Dissolved Ca in copper dialuminide (CuAl2) (I4/mcm) (Δμ_i ≤ 0 and vacancy E_f ≥ 0 as the only bounds on the rich limits, no limits from other compounds) was studied in DFT-r2SCAN (remark: this method missed its lab check; this route is in doubt), where its equilibrium activation energy for diffusion by the Al vacancy mechanism, relative to its most stable site (Cu-rich limit) equals 1.68 eV and its equilibrium activation energy Q for diffusion via Al vacancies in the Al-rich limit, measured from its lowest-energy site equals 1.92 eV.

Within optB86b-vdW on r2SCAN geometries, dissolved In in platinum dialuminide (PtAl2) (Fm-3m) (Δμ_i ≤ 0 and vacancy E_f ≥ 0 as the only bounds on the rich limits, no limits from other compounds) (remark: the same calculation in r2SCAN missed its lab check) is found to have an equilibrium activation energy for diffusion by the Al vacancy mechanism, relative to its most stable site (Pt-rich limit) of 1.73 eV and an equilibrium activation energy Q for diffusion via Al vacancies in the Al-rich limit, measured from its lowest-energy site of 3.57 eV.